orthorhombic Ti2CuGa3 [Fmmm] by DFT-r2SCAN => average QTAIM charge of Ti 1.19 e, average QTAIM charge of Cu -0.64 e, average QTAIM charge of Ga -0.58 e
(H5O2)(BF4) [P21/c] by r²SCAN+rVV10 => average QTAIM charge of H 0.67 e, average QTAIM charge of B 2.52 e, average QTAIM charge of O -1.22 e, average QTAIM charge of F -0.85 e
hexagonal Y3C2Bi [P63/mmc] by DFT-r2SCAN => average QTAIM charge of Y 1.76 e, average QTAIM charge of C -2.21 e, average QTAIM charge of Bi -0.85 e
rhombohedral Rb4Pa3PuSe8 [R-3m] by r²SCAN+rVV10 => average QTAIM charge of Rb 0.77 e, average QTAIM charge of Pa 1.92 e, average QTAIM charge of Pu 1.57 e, average QTAIM charge of Se -1.30 e
hexagonal Y3Ge5 [P-62c] by DFT-r2SCAN => average QTAIM charge of Y 1.62 e, average QTAIM charge of Ge -0.97 e
RbPdH3 [P63/mmc] by DFT-r2SCAN => average QTAIM charge of Rb 0.80 e, average QTAIM charge of Pd 0.03 e, average QTAIM charge of H -0.28 e
α-Nb3Br8 by r²SCAN+rVV10 => average QTAIM charge of Nb 1.44 e, average QTAIM charge of Br -0.54 e
monoclinic Rh7Ga3 [C2/m] by DFT-r2SCAN => average QTAIM charge of Rh -0.29 e, average QTAIM charge of Ga 0.67 e
tetragonal BiFeO3 by r²SCAN+U => average QTAIM charge of Bi 1.95 e, average QTAIM charge of Fe 1.85 e, average QTAIM charge of O -1.27 e
triclinic K2ZnSb(SH)S3 [P-1] by DFT-r2SCAN => average QTAIM charge of K 0.84 e, average QTAIM charge of Zn 0.93 e, average QTAIM charge of Sb 1.16 e, average QTAIM charge of H -0.06 e, average QTAIM charge of S -0.93 e
AuIn5S8 [F-43m] by DFT-r2SCAN => average QTAIM charge of Au 0.23 e, average QTAIM charge of In 1.43 e, average QTAIM charge of S -0.92 e
Ba2Zn4Ge3Si [P-4m2] by DFT-r2SCAN => average QTAIM charge of Ba 1.23 e, average QTAIM charge of Zn 0.09 e, average QTAIM charge of Ge -0.76 e, average QTAIM charge of Si -0.53 e